Al0.25Ga0.75N/Si3N4 heterostructure formed on the polar surfaces of Al0.25Ga0.75N, N atom (bonded to 1 H at 1.01 Å, 1 Al at 1.91 Å and 2 Ga at 1.96 to 1.97 Å; bonded to the added H; 6.1 Å into the Al0.25Ga0.75N from the interface at the N face (000-1) of Al0.25Ga0.75N) at interstitial H (charge +1; 5.1 Å into the Al0.25Ga0.75N from the interface at the N face (000-1) of Al0.25Ga0.75N) in a stack | DFT-HSE06 (remark: one small model of the interface) | nitrogen partial atomic charge (IAO scheme, ground state) -0.84 e
GaN/SiO2 heterostructure formed on the polar surfaces of GaN, N atom (bonded to 1 Si at 1.68 Å and 3 Ga at 1.98 to 2.04 Å; bonded to the added Si; 1.5 Å into the GaN from the interface at the Ga face (0001) of GaN) at a Ga dangling bond (backed by three N) with Si in place of the Ga (charge +2; 1.3 Å into the GaN from the interface at the Ga face (0001) of GaN) in a stack | DFT-HSE06 (remark: one small model of the interface) | nitrogen partial atomic charge (IAO scheme, ground state) -0.94 e
a-HfO2-coated a-In2O3, added N atom (bonded to 3 Hf at 2.12 to 2.24 Å and 1 In at 2.20 Å; at the interface) at an O vacancy with added N (charge -1; at the interface) in a stack | DFT-HSE06 (remark: one small model of the interface) | nitrogen partial atomic charge (IAO scheme, ground state) -0.94 e
GaN/Si3N4 heterostructure formed on the polar surfaces of GaN, N atom (bonded to 2 Si at 1.70 to 1.71 Å with an angle of 109°; 0.0 Å from the defect's centre; 3.3 Å into the amorphous Si3N4 from the interface at the Ga face (0001) of GaN) at an N dangling bond (backed by two Si) (charge 0; spin moment 1 μB; 3.3 Å into the amorphous Si3N4 from the interface at the Ga face (0001) of GaN) in a stack | DFT-HSE06 (remark: one small model of the interface) | nitrogen partial atomic charge (IAO scheme, ground state) -0.80 e
epitaxial Al0.25Ga0.75N on GaN(0001) with no misfit strain relaxation, N atom (bonded to 4 Ga at 1.94 to 1.98 Å; 5.1 Å from the defect's centre; 1.6 Å into the GaN from the interface at the Ga face (0001) of GaN) at an N vacancy (charge +1; 3.5 Å into the Al0.25Ga0.75N from the interface at the Ga face (0001) of GaN) in a stack | DFT-HSE06 (remark: one small model of the interface; the alloy is an ordered stand-in) | nitrogen partial atomic charge (IAO scheme, ground state) -0.86 e
SiO2 film on Si3N4, N atom (bonded to 3 Si at 1.66 to 1.80 Å; 2.6 Å from the defect's centre; 4.0 Å into the amorphous Si3N4 from the interface) at interstitial O (charge -2; 3.2 Å into the amorphous Si3N4 from the interface) in a stack | DFT-HSE06 (remark: one small model of the interface; not converged with the cell's size) | nitrogen partial atomic charge (IAO scheme, ground state) -1.09 e